Computed values

With DFT-r2SCAN, we obtain for monoclinic Ca<sub>2</sub>TiGeO<sub>6</sub> (No. 14) a shear modulus G of 117 GPa and an elastic modulus of 293 GPa. With r2SCAN+rVV10, we obtain for rhombohedral SrBiSe<sub>2</sub> (No. 166) a net spin moment of 0.0 μB per atom. Calculations on orthorhombic Ba<sub>2</sub>ZnP<sub>2</sub> (No. 72) with DFT-r2SCAN yield a formation energy per atom of -1.1 eV/atom. With DFT-r2SCAN, we obtain for the orthorhombic Mn<sub>3</sub>NiGe<sub>3</sub>(011) surface (No. 62) a surface energy of 1.2 J/m^2. With r2SCAN+U, we obtain for orthorhombic HfV<sub>2</sub>O<sub>4</sub>(OH)<sub>2</sub> (No. 62) a cell volume per atom of 10 Å³ per atom. Calculations on the (130) surface of AcCuAs2 (Imm2) with r2SCAN+rVV10 yield a vacuum work function of 3.5 eV. With DFT-PBEsol, we obtain for tetragonal Ta<sub>2</sub>WAu (No. 129) a mass density of 18.28 g/cm^3, a decomposition energy ΔE<sub>d</sub> (compound minus competing phases) of 23 meV atom⁻¹ and a DOS at the Fermi level of 0.56 per eV per atom. With DFT-r2SCAN, we obtain for orthorhombic zinc silicon phosphide (ZnSiP<sub>2</sub>) (No. 33) a shear modulus G of 58 GPa and an elastic modulus of 145 GPa. With r2SCAN+rVV10, we obtain for MnC4O5N (C2/c) a formation energy per atom of -0.6 eV/atom. Calculations on monoclinic Ba<sub>2</sub>WO<sub>2</sub>N<sub>2</sub> (No. 14) with G0W0@r2SCAN yield a bandgap calculated with G0W0 of 4.61 eV. Calculations on hexagonal LiSrAs (No. 187) with DFT-HSE06 yield a computed band gap of 1.2 eV. Calculations on LiPtAsS2 (P21) (against: InP) with G0W0@r2SCAN yield a bandgap calculated with G0W0 of 2.56 eV. Calculations on CePt8 (R32) with DFT-r2SCAN yield a mass density of 18.28 g/cm^3, a decomposition energy ΔE<sub>d</sub> (compound minus competing phases) of 58 meV atom⁻¹, a cohesive energy of 5.96 eV/atom and a DOS at the Fermi level of 0.89 per eV per atom. With DFT-r2SCAN, we obtain for Ta3N5 (Cmcm) a mass density of 9.95 g/cm^3, a decomposition energy ΔE<sub>d</sub> (compound minus competing phases) of -114 meV atom⁻¹ and a cohesive energy of 7.25 eV/atom. Experimentally, Ta3N5 (Cmcm) has a density of 9.85 g/cm³. With DFT-HSE06, we obtain for La<sub>3</sub>Al<sub>5</sub>O<sub>12</sub> garnet a computed smallest direct gap of 5.24 eV, a computed energy gap including spin-orbit interaction of 5.23 eV, a mass density of 5.21 g/cm^3 and a decomposition energy ΔE<sub>d</sub> (compound minus competing phases) of 55 meV atom⁻¹. Calculations on orthorhombic FeNiB<sub>2</sub> (No. 59) with DFT-r2SCAN yield a formation energy per atom of -0.3 eV/atom.